triclinic yttrium zirconium oxide (Y4Zr3O12) (P-1, no. 2) by r²SCAN => distance to the next valence band 0.01 eV
orthorhombic barium protactinium fluoride (BaPa2F11) (Ibam, no. 72) by r²SCAN => nearest neighbours (Pa–F) 2.14 Å, nearest neighbours (Ba–F) 2.67 Å
monoclinic thallium uranium neptunium telluride (Tl3U2NpTe6) (C2/m, no. 12) by r²SCAN+rVV10 => mean electron mass 0.35 m_e
hexagonal hafnium nickel arsenide (Hf6NiAs2) (P-62m, no. 189) by r²SCAN => mean Bader charge (Hf) 0.96 e, mean Bader charge (Ni) -2.04 e, mean Bader charge (As) -1.87 e